Computed values

When LaRhPdAu (Pmmm, #47) is calculated with r²SCAN, the number of electrons in occupied 4d states per Pd atom is 9.3, the barycentre of the filled part of the Pd 4d band referenced to the Fermi energy is -2.57 eV, the number of electrons in occupied 5d states per Au atom is 9.6 and the barycentre of the filled part of the Au 5d band referenced to the Fermi energy is -4.44 eV. When YBi<sub>2</sub>InO<sub>6</sub> (P2<sub>1</sub>/c, #14) is calculated with r²SCAN, the number of electrons in occupied 4d states per Y atom is 1.2, the band center ε_4d − E<sub>VBM</sub> of occupied Y states is -3.13 eV, the number of electrons in occupied 6s states per Bi atom is 1.7, the band center ε_6s − E<sub>VBM</sub> of occupied Bi states is -8.08 eV, the number of electrons in occupied 6p states per Bi atom is 1.3 and the band center ε_6p − E<sub>VBM</sub> of occupied Bi states is -3.49 eV. When LaOs<sub>4</sub>Sb<sub>12</sub> (Im-3, #204) is calculated with r²SCAN, the number of electrons in occupied 5d states per La atom is 2.0, the barycentre of the filled part of the La 5d band referenced to the Fermi energy is -2.80 eV, the number of electrons in occupied 4f states per La atom is 0.3, the barycentre of the filled part of the La 4f band referenced to the Fermi energy is -0.95 eV, the number of electrons in occupied 5d states per Os atom is 7.3 and the barycentre of the filled part of the Os 5d band referenced to the Fermi energy is -1.95 eV. We ran r²SCAN on Au12Ge (Im-3) and found that its number of electrons in occupied 5d states per Au atom is 9.7, its barycentre of the filled part of the Au 5d band referenced to the Fermi energy is -4.26 eV, its number of electrons in occupied 4s states per Ge atom is 1.7, its barycentre of the filled part of the Ge 4s band referenced to the Fermi energy is -8.61 eV, its number of electrons in occupied 4p states per Ge atom is 2.9 and its barycentre of the filled part of the Ge 4p band referenced to the Fermi energy is -4.89 eV. When Ba<sub>3</sub>BiSc<sub>2</sub>O<sub>9</sub> (P-3m1, #164) is calculated with r²SCAN, the number of electrons in occupied 3d states per Sc atom is 1.3, the barycentre of the filled part of the Sc 3d band referenced to the Fermi energy is -2.17 eV, the number of electrons in occupied 2p states per O atom is 5.1 and the barycentre of the filled part of the O 2p band referenced to the Fermi energy is -1.57 eV. When ZrV<sub>6</sub>Ge<sub>6</sub> (P6/mmm, #191) is calculated with r²SCAN, the number of electrons in occupied 4p states per Ge atom is 2.9 and the barycentre of the filled part of the Ge 4p band referenced to the Fermi energy is -3.46 eV. We ran r²SCAN on Y4CNS2 (P2/m) and found that its number of electrons in occupied 4d states per Y atom is 1.7, its barycentre of the filled part of the Y 4d band referenced to the Fermi energy is -3.47 eV, its number of electrons in occupied 2p states per C atom is 3.4, its barycentre of the filled part of the C 2p band referenced to the Fermi energy is -2.17 eV, its number of electrons in occupied 2p states per N atom is 4.2 and its barycentre of the filled part of the N 2p band referenced to the Fermi energy is -3.57 eV. When Rb<sub>2</sub>LiScCl<sub>6</sub> (Fm-3m, #225) is calculated with r²SCAN+rVV10, the number of electrons in occupied 4p states per Rb atom is 6.0, the band center ε_4p − E<sub>VBM</sub> of occupied Rb states is -8.53 eV, the number of electrons in occupied 3d states per Sc atom is 1.5, the number of electrons in occupied 3p states per Cl atom is 5.6 and the band center ε_3p − E<sub>VBM</sub> of occupied Cl states is -1.38 eV. We ran r²SCAN on SrTiF<sub>6</sub>·2H<sub>2</sub>O (P2<sub>1</sub>/c, #14) and found that its number of electrons in occupied 3d states per Ti atom is 1.7, its band center ε_3d − E<sub>VBM</sub> of occupied Ti states is -3.14 eV, its number of electrons in occupied 2p states per O atom is 5.0, its band center ε_2p − E<sub>VBM</sub> of occupied O states is -2.39 eV, its number of electrons in occupied 1s states per H atom is 0.3 and its band center ε_1s − E<sub>VBM</sub> of occupied H states is -5.53 eV. We ran r²SCAN on ScRhAl (Pnma, #62) and found that its number of electrons in occupied 3d states per Sc atom is 1.7, its barycentre of the filled part of the Sc 3d band referenced to the Fermi energy is -2.13 eV, its number of electrons in occupied 4d states per Rh atom is 8.5, its barycentre of the filled part of the Rh 4d band referenced to the Fermi energy is -2.79 eV, its number of electrons in occupied 3p states per Al atom is 2.3 and its barycentre of the filled part of the Al 3p band referenced to the Fermi energy is -3.02 eV. We ran r²SCAN on ordered CaCu<sub>2</sub>Ge<sub>0.5</sub>Si<sub>0.5</sub> (P-3m1, #164) and found that its number of electrons in occupied 3d states per Cu atom is 9.8, its barycentre of the filled part of the Cu 3d band referenced to the Fermi energy is -3.59 eV, its number of electrons in occupied 4s states per Ge atom is 1.6, its barycentre of the filled part of the Ge 4s band referenced to the Fermi energy is -9.36 eV, its number of electrons in occupied 4p states per Ge atom is 3.9 and its barycentre of the filled part of the Ge 4p band referenced to the Fermi energy is -3.34 eV. When C<sub>9</sub>H<sub>24</sub>Ga<sub>2</sub>N<sub>2</sub> (P2/c, #13) is calculated with r²SCAN+rVV10, the number of electrons in occupied 4p states per Ga atom is 1.3, the band center ε_4p − E<sub>VBM</sub> of occupied Ga states is -2.01 eV, the number of electrons in occupied 2p states per C atom is 3.3 and the band center ε_2p − E<sub>VBM</sub> of occupied C states is -3.57 eV. We ran r²SCAN on V<sub>3</sub>WIr<sub>4</sub> (Pmmm, #47) and found that its number of electrons in occupied 3d states per V atom is 3.9, its barycentre of the filled part of the V 3d band referenced to the Fermi energy is -2.03 eV, its number of electrons in occupied 5d states per W atom is 4.9, its barycentre of the filled part of the W 5d band referenced to the Fermi energy is -3.26 eV, its number of electrons in occupied 5d states per Ir atom is 7.9 and its barycentre of the filled part of the Ir 5d band referenced to the Fermi energy is -3.55 eV. We ran r²SCAN on CrPd14Cu (P4/mmm) and found that its number of electrons in occupied 3d states per Cr atom is 4.7, its barycentre of the filled part of the Cr 3d band referenced to the Fermi energy is -2.02 eV, its number of electrons in occupied 4d states per Pd atom is 9.3, its barycentre of the filled part of the Pd 4d band referenced to the Fermi energy is -2.62 eV, its number of electrons in occupied 3d states per Cu atom is 9.8 and its barycentre of the filled part of the Cu 3d band referenced to the Fermi energy is -1.97 eV. We ran r²SCAN on LiSi (I4<sub>1</sub>/a, #88) and found that its number of electrons in occupied 3p states per Si atom is 3.2 and its barycentre of the filled part of the Si 3p band referenced to the Fermi energy is -3.62 eV. We ran r²SCAN on fergusonite HoTaO<sub>4</sub> (C2/c, #15) and found that its number of electrons in occupied 5d states per Ho atom is 1.1, its band center ε_5d − E<sub>VBM</sub> of occupied Ho states is -2.94 eV, its number of electrons in occupied 5d states per Ta atom is 2.4, its band center ε_5d − E<sub>VBM</sub> of occupied Ta states is -3.48 eV, its number of electrons in occupied 2p states per O atom is 4.9 and its band center ε_2p − E<sub>VBM</sub> of occupied O states is -2.18 eV. When Ga2PoSe4 (I4/m) is calculated with r²SCAN+rVV10, the number of electrons in occupied 4s states per Ga atom is 1.0, the band center ε_4s − E<sub>VBM</sub> of occupied Ga states is -7.19 eV, the number of electrons in occupied 4p states per Ga atom is 1.7, the number of electrons in occupied 6p states per Po atom is 3.6, the band center ε_6p − E<sub>VBM</sub> of occupied Po states is -2.20 eV and the number of electrons in occupied 4p states per Se atom is 4.4. We ran r²SCAN+U on Mn5(SO4)(OH)8 (P-1) and found that its number of electrons in occupied 2p states per O atom is 5.1 and its band center ε_2p − E<sub>VBM</sub> of occupied O states is -4.75 eV. We ran r²SCAN on Y<sub>8</sub>Ru<sub>3</sub>Pt<sub>2</sub> (Cmmm, #65) and found that its number of electrons in occupied 4d states per Y atom is 2.0, its barycentre of the filled part of the Y 4d band referenced to the Fermi energy is -1.95 eV, its number of electrons in occupied 4d states per Ru atom is 7.5, its barycentre of the filled part of the Ru 4d band referenced to the Fermi energy is -1.79 eV, its number of electrons in occupied 5d states per Pt atom is 9.0 and its barycentre of the filled part of the Pt 5d band referenced to the Fermi energy is -3.73 eV. We ran r²SCAN on NdAgAs<sub>2</sub> (Pnma, #62) and found that its number of electrons in occupied 5d states per Nd atom is 2.1, its number of electrons in occupied 4d states per Ag atom is 9.8, its barycentre of the filled part of the Ag 4d band referenced to the Fermi energy is -4.72 eV, its number of electrons in occupied 4s states per As atom is 1.6, its barycentre of the filled part of the As 4s band referenced to the Fermi energy is -10.74 eV and its number of electrons in occupied 4p states per As atom is 3.7. We ran r²SCAN on K<sub>4</sub>CaU<sub>3</sub>O<sub>12</sub> (Im-3m, #229) and found that its number of electrons in occupied 3p states per K atom is 6.0, its band center ε_3p − E<sub>VBM</sub> of occupied K states is -11.85 eV, its number of electrons in occupied 6d states per U atom is 1.8, its band center ε_6d − E<sub>VBM</sub> of occupied U states is -2.97 eV, its number of electrons in occupied 5f states per U atom is 2.5 and its band center ε_5f − E<sub>VBM</sub> of occupied U states is -1.70 eV. We ran r²SCAN on olivine-type LiScSiO<sub>4</sub> and found that its number of electrons in occupied 3d states per Sc atom is 1.1, its band center ε_3d − E<sub>VBM</sub> of occupied Sc states is -2.71 eV, its number of electrons in occupied 3p states per Si atom is 0.9, its band center ε_3p − E<sub>VBM</sub> of occupied Si states is -3.79 eV, its number of electrons in occupied 2p states per O atom is 5.1 and its band center ε_2p − E<sub>VBM</sub> of occupied O states is -2.19 eV. When Ba<sub>2</sub>Pd<sub>5</sub>B<sub>4</sub> (C2/m, #12) is calculated with r²SCAN, the number of electrons in occupied 5p states per Ba atom is 6.0, the barycentre of the filled part of the Ba 5p band referenced to the Fermi energy is -13.53 eV, the number of electrons in occupied 4d states per Pd atom is 9.3, the barycentre of the filled part of the Pd 4d band referenced to the Fermi energy is -3.17 eV, the number of electrons in occupied 2p states per B atom is 2.7 and the barycentre of the filled part of the B 2p band referenced to the Fermi energy is -4.00 eV. When Sr<sub>2</sub>Y<sub>4</sub>Cu<sub>2</sub>Fe<sub>2</sub>O<sub>13</sub> (C2/c, #15) is calculated with r²SCAN+U, the number of electrons in occupied 4d states per Y atom is 1.2, the band center ε_4d − E<sub>VBM</sub> of occupied Y states is -3.08 eV, the number of electrons in occupied 3d states per Cu atom is 9.2, the band center ε_3d − E<sub>VBM</sub> of occupied Cu states is -3.53 eV, the number of electrons in occupied 3d states per Fe atom is 5.7 and the band center ε_3d − E<sub>VBM</sub> of occupied Fe states is -5.45 eV.